When DyCd2 (P6/mmm, no. 191) is calculated with r²SCAN, the median phonon energy weighted by contribution to the resistivity at 77 K is 5.9 meV.
When La3InGa2 (P4/mmm) is calculated with r²SCAN, the median phonon energy weighted by contribution to the resistivity at 77 K is 5.6 meV.